First-principles data

Task: estimate the DFT-LDA result for tetragonal ZrTa₂Zn₃ [#123].
Answer: theoretical band-gap energy 0.00 eV